Calculated properties

With DD-r2SCAN, we obtain for a vacancy of O in monoclinic ZrO2 (P21/c) (on the O site with 3 Zr neighbours at a mean 2.09 Å, net spin 0 μB at charge +2 and 1 μB at charge +1) (remark: such barriers missed their lab check, and real ones can be far lower) a Marcus activation energy for electron capture by the defect in charge state +2 of 0.15 eV. With HISS, we obtain for P substituting for O in alpha-Al2O3 (#167) (N↑ − N↓ equivalent to 0 μB at q = +1 and 1 μB at q = 0) (remark: a lower electronic state was found; other motions may carry the capture; one vibration describes it poorly; such barriers missed their lab check, and real ones can be far lower) a Marcus barrier for valence-band hole capture by the 0 charge state of 0.20 eV. With HISS, we obtain for a vacancy on the Ga sublattice complexed with B substituting for Ga in GaN (spin-polarized, total moment 1 μB at charge state +2 and 0 μB at charge state +1, not the lowest-energy structure but a metastable one at charge state +1) (remark: the same atoms are lower as another defect; the spin is unsure; may be a broken-symmetry spin state; such barriers missed their lab check, and real ones can be far lower) a Marcus activation energy for electron capture by the defect in charge state +2 of 1.70 eV, a classical barrier to hole trapping by the defect in charge state +1, from configuration-coordinate curves of 0.03 eV and a Marcus barrier for valence-band hole capture by the +1 charge state of 0.03 eV. With HISS, we obtain for an interstitial H atom complexed with a substitutional Sn atom in Si (spin-polarized, total moment 0 μB at charge state +1 and 1 μB at charge state 0, not the lowest-energy structure but a metastable one at charge state +1) (remark: one charge is never the lowest (negative U); other motions may carry the capture; such barriers missed their lab check, and real ones can be far lower) a Marcus activation energy for electron capture by the defect in charge state +1 of 1.60 eV. With hybrid DFT (HSE06), we obtain for a vacancy on the Si sublattice in β-Si3N4 (#176) (N↑ − N↓ equivalent to 0 μB at q = -2 and 1 μB at q = -3) (remark: a lower electronic state was found; other motions may carry the capture; one vibration describes it poorly; such barriers missed their lab check, and real ones can be far lower) a Marcus barrier for valence-band hole capture by the -3 charge state of 0.01 eV. With HISS, we obtain for Co on B's site in cubic BAs (F-43m) (net spin 2 μB at charge 0 and 3 μB at charge -1) (remark: the carrier changes its orbital on the way; such barriers missed their lab check, and real ones can be far lower) a Marcus barrier for valence-band hole capture by the -1 charge state of 0.18 eV. With DD-r2SCAN, we obtain for Cr on Ga's site in zinc-blende GaAs (F-43m) (net spin 2 μB at charge +1 and 3 μB at charge 0) (remark: may be a broken-symmetry spin state; such barriers missed their lab check, and real ones can be far lower) a Marcus activation energy for electron capture by the defect in charge state +1 of 2.02 eV, a classical barrier to hole trapping by the defect in charge state 0, from configuration-coordinate curves of 0.00 eV and a Marcus barrier for valence-band hole capture by the 0 charge state of 0.00 eV. Calculations on Mg on Si's site next to interstitial H in α-quartz SiO2 (P3221) (net spin 0 μB at charge +1 and 1 μB at charge 0, in a metastable form at charge +1) with HISS (remark: it has rearranged away from the named sites; a lower electronic state was found; one vibration describes it poorly; such barriers missed their lab check, and real ones can be far lower) yield a Marcus activation energy for electron capture by the defect in charge state +1 of 0.28 eV, a classical barrier to hole trapping by the defect in charge state 0, from configuration-coordinate curves of 1.09 eV and a Marcus barrier for valence-band hole capture by the 0 charge state of 0.33 eV.